Computed values

TM predicts that Ti4HfRu (space group P4/mmm) has a volume of 17 A^3/atom. PET-MAD-S 1.6 (machine-learned potential) gives tetragonal ordered SrGa1.5Al2.5 (space group P-4m2) a Voigt–Reuss–Hill shear modulus of 30.99 GPa, an E_VRH of 78.05 GPa, a C11 of 82.64 GPa, a C12 of 36.13 GPa, a C13 of 35.98 GPa and a C33 of 108.9 GPa. RS-DDH predicts that HgTlInSnI4 (space group Cm) has a calculated E_gap of 2.0 eV. r2SCAN50 gives BiSe2 (space group P-1) a calculated E_gap of 2.8 eV. SevenNet-l3i5 (machine-learned potential) gives MgLu3O (space group Pmmm) (remark: doubtful: it relaxed to a cell whose proportions differ from the given one's by over 8%) a lowest zone-center optical phonon frequency (negative if imaginary) of 64.72 cm⁻¹. BEEF-vdW gives SnMgSe2 (space group P63mc) a volume of 30 A^3/atom. PBEsol predicts that monoclinic MoFe5 (space group C2/m) has a lowest zone-center optical phonon frequency (negative if imaginary) of 162.3 cm⁻¹. LDA predicts that trigonal NaCaLaBr6 (space group P3) (-1.5% (11-20) biaxial strain) has a calculated E_gap of 3.1 eV.